DFT results

* NaLiTiMoO6 [R3]: revPBE (remark: doubtful: it includes the strain energy of another functional's geometry) mixing enthalpy with respect to R3 Li2TiMoO6 and R3 Na2TiMoO6 12.03 meV atom⁻¹